Crystal; Space group; Theory; Result
tetragonal intermetallic Ba2MgRh4Sn3; P-4m2; r²SCAN; "avg. Bader vol. (Ba) 25.3 Å³; avg. Bader vol. (Mg) 7.0 Å³; avg. Bader vol. (Rh) 25.6 Å³; avg. Bader vol. (Sn) 23.1 Å³"
Ti6CoN; P-1; r²SCAN; "avg. Bader vol. (Ti) 13.7 Å³; avg. Bader vol. (Co) 23.0 Å³; avg. Bader vol. (N) 11.1 Å³"
orthorhombic calcium copper scandium selenide (CaCuScSe3); Cmcm; r²SCAN; "avg. Bader vol. (Ca) 14.1 Å³; avg. Bader vol. (Cu) 13.6 Å³; avg. Bader vol. (Sc) 10.8 Å³; avg. Bader vol. (Se) 30.3 Å³"
orthorhombic intermetallic V3Ru3Ir2; Pmmm; r²SCAN; "avg. Bader vol. (V) 9.2 Å³; avg. Bader vol. (Ru) 15.0 Å³; avg. Bader vol. (Ir) 18.2 Å³"
orthorhombic intermetallic Cu4Au2Ga; Cmmm; r²SCAN; "avg. Bader vol. (Cu) 11.9 Å³; avg. Bader vol. (Au) 20.1 Å³; avg. Bader vol. (Ga) 12.1 Å³"
Tm2O2S; P-3m1; r²SCAN; "avg. Bader vol. (Tm) 12.8 Å³; avg. Bader vol. (O) 13.4 Å³; avg. Bader vol. (S) 25.2 Å³"
monoclinic intermetallic Rh2Pd4Pt5; C2/m; r²SCAN; "avg. Bader vol. (Rh) 13.9 Å³; avg. Bader vol. (Pd) 14.1 Å³; avg. Bader vol. (Pt) 16.1 Å³"
YMgZn; Pnma; r²SCAN; "avg. Bader vol. (Y) 18.5 Å³; avg. Bader vol. (Mg) 11.5 Å³; avg. Bader vol. (Zn) 36.6 Å³"
orthorhombic RbV(HPO3)2; Cmc2_1; r2SCAN+U; "avg. Bader vol. (Rb) 25.6 Å³; avg. Bader vol. (V) 7.9 Å³; avg. Bader vol. (H) 8.9 Å³; avg. Bader vol. (P) 3.6 Å³; avg. Bader vol. (O) 15.7 Å³"
Heusler Ni2CuSb; -; r²SCAN; "avg. Bader vol. (Ni) 11.6 Å³; avg. Bader vol. (Cu) 11.3 Å³; avg. Bader vol. (Sb) 17.4 Å³"
triclinic intermetallic Au9ZnIn2; P-1; r²SCAN; "avg. Bader vol. (Au) 20.2 Å³; avg. Bader vol. (Zn) 13.2 Å³; avg. Bader vol. (In) 16.7 Å³"
tetragonal rubidium manganese chloride (Rb3Mn2Cl7); I4/mmm; r2SCAN+U+rVV10; "avg. Bader vol. (Rb) 27.9 Å³; avg. Bader vol. (Mn) 11.0 Å³; avg. Bader vol. (Cl) 31.2 Å³"
Hf4NSe5; C2/m; r²SCAN; "avg. Bader vol. (Hf) 13.2 Å³; avg. Bader vol. (N) 13.9 Å³; avg. Bader vol. (Se) 27.8 Å³"
Cs3TlTe4; Immm; r2SCAN+rVV10; "avg. Bader vol. (Cs) 42.5 Å³; avg. Bader vol. (Tl) 38.3 Å³; avg. Bader vol. (Te) 52.9 Å³"
hexagonal lanthanum copper germanide (LaCuGe); P-6m2; r²SCAN; "avg. Bader vol. (La) 22.9 Å³; avg. Bader vol. (Cu) 18.3 Å³; avg. Bader vol. (Ge) 25.0 Å³"
SrTiO3; P63/mmc; r²SCAN; "avg. Bader vol. (Sr) 16.1 Å³; avg. Bader vol. (Ti) 6.6 Å³; avg. Bader vol. (O) 13.0 Å³"